Compound & Symmetry & Case & Method & Remark & Result \\
\hline
In$_2$Te$_3$ monolayer (α-In$_2$Se$_3$ prototype) & - & uniform polarization reversal at fixed lattice & r2SCAN+rVV10 & not checked against measurements & polarisation reversal barrier 51.25 meV per 5-atom cell \\
amorphous In-Ga-Zn-O (In:Ga:Zn = 2:3:1) & - & In atom (with a share of the trapped electrons; neighbours O at 2.11, 2.14, 2.16 and 2.24 Å; nearest metal In at 2.75 Å; 4.32 Å from the defect) at interstitial H (charge -1; as a hydroxyl; nearest metals Ga at 2.5 Å, In at 2.7 Å, Ga at 2.9 Å, In at 2.9 Å and Ga at 3.1 Å) & HSE06 ΔSCF on r2SCAN geometries & not checked against measurements; a learned potential made the glass; metals trap two of the electrons, and in HSE06 such forms are almost never as stable as charge +1; without the cell's charged background, about 0.2 eV higher per unit of positive charge & indium 3d core-level binding energy minus its mean value in the film without defects -0.36 eV \\
hydroxylated rutile SnO2(110), with 4.7 terminal OH and 4.7 bridging OH per nm² & - & ordered monolayer of the aminosilane C14H16F17NSi (O-H* + R-SiMe2(NMe2) → O-SiMe2R* + HNMe2, R = 1H,1H,2H,2H-perfluorodecyl), 2.33 molecules per nm², 1 per cell & rev-vdW-DF2 & this kind of calculation missed its lab check; sensitive to the slab's thickness; such changes were mostly too negative & work function shift ΔΦ on coating (vacuum-level step, excluding band bending) 0.49 eV \\
amorphous In-Ga-Zn-O (In:Ga:Zn = 1:1:2) & - & Ga atom (neighbours O at 1.82, 1.85 and 1.87 Å; H at 1.65 Å; nearest metal Ga at 3.00 Å; 1.65 Å from the defect) at an O vacancy holding two H (charge +2; as one H on metal and a hydroxyl; the missing O was bonded to 1 Ga and 2 Zn; nearest metals Ga at 1.9 Å, Zn at 2.0 Å, Zn at 2.5 Å, Ga at 3.3 Å and Zn at 3.4 Å) & HSE06 on r2SCAN geometries & such values missed their lab check; a learned potential made the glass & nuclear quadrupole coupling constant C_Q of ⁷¹Ga -9.7 MHz; η (EFG) 0.40 \\
hydrogenation of hfac* by HCOOH* to hfacH* and HCOO* on Rh(100) & - & Hhfac: hexafluoroacetylacetone (enol), hfac: hexafluoroacetylacetonate & harmonic transition-state theory on RPBE//rev-vdW-DF2 & - & log10 k$_b$ (s⁻¹ per site, unit coverages) at 300 °C 8.4 \\
hexagonal lanthanum(III) oxide & P$\bar{3}$m1, no. 164 & Fe replacing La, spin magnetic moments of 6 and 5 μB in charge states +1 and 0, respectively & DD-r2SCAN & the host also self-traps holes; from an extrapolated curve; such barriers missed their lab check, and real ones can be far lower & classical thermal barrier for hole capture from the 1D configuration-coordinate model, starting charge state 0 0.01 eV \\
SiH2Cl2 adsorbed on bare Ru(10-10) & - & coverage 1.09 per nm², intact & vdW-DF2 & at best metastable, as a reacted form is lower in r2SCAN+rVV10 & length of the shortest adsorbate-to-surface Cl-Ru bond 2.86 Å \\
monoclinic hafnium dioxide & P2$_1$/c, no. 14 & defect pair of Nb replacing Hf and Y replacing Hf, charge 0, atom: Nb with 7 O at 1.89 to 2.25 Å, part of the defect & DFT-r2SCAN & - & net Bader charge on Nb in the ground state 2.82 e \\
Σ51 (117)[1-10] symmetric tilt grain boundary in fcc Cu & - & tensile test perpendicular to the GB plane at 0 K with fixed in-plane lattice parameters, 48-site bicrystal 2.5 Å wide at its narrowest, GBs 12 Å apart, E$_{cut}$ = 450 eV & DFT-r2SCAN & - & average transverse stress at the maximum normal stress, tensile positive 12.5 GPa; shear stress on the boundary plane at the peak normal stress 0.0 GPa \\
β-Ga2O3 & C2/m & vanadium (V, which isn't a vacancy) on Ga's site, charge +1, spin 1/2, on the Ga site with 6 O at a mean 2.00 Å, about Cs symmetry, nucleus: Ga with 6 O at 1.92 to 2.15 Å, 3.15 Å from the atom with the most spin, mean of 2 alike & PBEsol on HSE06 geometries & - & e²qQ/h for ⁶⁹Ga 12.0 MHz; site spin magnetisation (Voronoi-cell integration) 0.000 electrons \\
2×1-reconstructed Si(100) surface with each dimer atom capped by a single hydrogen atom & - & reaction Si-H* + Pt(acac)2 → Si-Pt(acac)* + Hacac (ligand exchange on a hydrogen-ended surface), 1.18 nm² surface cell & HSE06-D3(BJ)//r2SCAN+rVV10 & not checked against measurements & E(pre-reaction complex) − E(surface) − E(gas-phase reactant) -0.96 eV; ΔE$_{rxn}$ (separated reactants → separated products) -0.96 eV; reaction energy from isolated reactants to adsorbed products (before desorption) -1.07 eV; desorption energy of the gas-phase product 0.12 eV \\
α-Al2O3 & R-3c & C on Al's site next to Si on Al's site, charge -1, C1 symmetry, local vibrational mode: the 3rd highest of 5 & DFT-r2SCAN & its lab check passed, but had no case like this & harmonic frequency 1012 cm-1; harmonic frequency with the defect's ²⁸Si replaced by ³⁰Si 1000 cm-1 \\
AbC BaC-stacked SnSSe on SnSe$_2$, with SnSSe ordered Se-Sn-S from the bottom & - & anion positions in capital letters, lowest plane first, strained to remove the lattice mismatch & rev-vdW-DF2 with spin-orbit coupling & not checked against measurements & valence band maximum at the Γ point with respect to the top-surface vacuum level -6.324 eV; share of the VBM partial charge density in layer 1 from the bottom 87 %; share of the VBM partial charge density in layer 2 from the bottom 13 %; CBM at M vs. vacuum (top surface) -5.866 eV; projected weight of the lowest-energy conduction band state on layer 1 from the bottom 65 %; projected weight of the lowest-energy conduction band state on layer 2 from the bottom 35 % \\
layered hexagonal (held flat) AlN with Ca on 8.33% of the cation sites and Ti on 8.33% of the cation sites & - & clamped to the wurtzite phase's (0001) plane at +1% biaxial strain, one quasi-random Al40Ca4Ti4N48 cell & r2SCAN+rVV10 & not checked against measurements & energy relative to the wurtzite film 296.9 meV per formula unit \\
Ta & Im-3m & randomly placed Ag atoms on Ta sites, 3.0 per 100 lattice sites, atoms at rest, averaged over directions & r2SCAN + Kubo-Greenwood on PBEsol geometries & - & ρ$_0$ 13.1 micro-ohm cm; residual resistivity per unit defect concentration 4.4 μΩ cm per % of sites \\
Co(tmeda)Cl2 adsorbed on Si-terminated CoSi2(111) precovered with 6.1 I per nm² & - & 1.49 nm² cell, tmeda: tetramethylethylenediamine & optB88-vdW//rev-vdW-DF2 & the same calculation in rev-vdW-DF2 missed its lab check on clean surfaces; an adsorbed state may be short-lived; the clean surface was searched harder than the layer; it binds differently on the clean surface & E$_{ads}$ − E$_{ads}$(clean surface), positive if weaker 1.79 eV \\